{"formula": "half-Heusler TbPtSb", "xc": "r²SCAN", "root-mean-square displacement of Tb along one axis at 298 K [Å]": 0.071, "root-mean-square displacement of Pt along one axis at 298 K [Å]": 0.082, "root-mean-square displacement of Sb along one axis at 298 K [Å]": 0.071}
{"formula": "monoclinic SrLaMnSbO₆", "sg": "Pc", "xc": "r²SCAN+U and HSE06", "largest squared electromechanical coupling factor for thickness-shear vibration [%]": 0.3, "largest thin-film piezoelectric coefficient e31,f [C m⁻²]": 0.17, "largest energy harvesting figure of merit e31,f²/ε [GPa]": 0.18}
{"formula": "triclinic Sr₃Al₄O₉", "sg": "P-1", "xc": "r²SCAN", "hole polaron binding energy (Fröhlich model) [meV]": 620, "Fröhlich polaron binding energy Ep (electron) [meV]": 140}
{"formula": "Sc2V3O8", "sg": "P-1", "xc": "r²SCAN+U", "scandium phonon band centre [cm⁻¹]": 281, "vanadium phonon band centre [cm⁻¹]": 301, "oxygen phonon band centre [cm⁻¹]": 443}